Computed values

PBEsol predicts that Al2SbAs (space group P-421m) (2 + 2 superlattice) has a formation energy of -0.19 eV/atom. PET-MAD-S 1.6 (machine-learned potential) gives BiSbTe2Se2 (space group Cm) (1 + 1 superlattice) a formation energy of -0.24 eV/atom. WC gives Au2InSn (space group P-6m2) (1 + 1 superlattice) a formation energy of -0.14 eV/atom. PBEsol gives MgCuAgSnTe4 (space group P2) (2 + 2 superlattice) a formation energy of -0.26 eV/atom. PBEsol predicts that MgZnPd6Cu4 (space group P-3m1) (2 + 2 superlattice) has a formation energy of -0.34 eV/atom. LAK predicts that inverse Heusler Fe2CoSi (space group F-43m) (remark: doubtful: it includes the strain energy of another functional's geometry) has a formation energy of -0.14 eV/atom. PBEsol gives La2Ni2SnSiN2 (space group P21/m) (2 + 2 superlattice) a formation energy of -0.95 eV/atom. r2SCAN gives Co2PtCu3 (space group Amm2) (remark: doubtful: it includes the strain energy of another functional's geometry) a formation energy of 0.05 eV/atom. PBEsol gives Bi2TaVO8 (space group P2/c) (2 + 2 superlattice) a formation energy of -2.08 eV/atom. PET-OMat-S (machine-learned potential) gives Ti4GeBCP (space group P3m1) (1 + 1 superlattice) a formation energy of -0.81 eV/atom. r2SCAN+rVV10 gives 1T-MnSe2 a formation energy of -0.69 eV/atom. Experimentally, MnSe2 (Pa-3) has a formation enthalpy of -180.5 kJ/mol (298 K). MACE-MPA-0 (machine-learned potential) predicts that V6MoFe (space group Pm-3) has a formation energy of -0.04 eV/atom. PBEsol gives NaAgCdSeS (space group P3m1) (2 + 2 superlattice) a formation energy of -0.58 eV/atom. mBEEF predicts that MoAs2 (space group C2/m) (remark: doubtful: it includes the strain energy of another functional's geometry) has a formation energy of -0.28 eV/atom. LDA gives Ba2Sr2Hg3Ga (space group Pmm2) (1 + 1 superlattice) (remark: doubtful: it includes the strain energy of another functional's geometry) a formation energy of -0.50 eV/atom. r2SCAN predicts that NaLiTiCrSe4 (space group P2/m) (1 + 1 superlattice) has a formation energy of -1.24 eV/atom.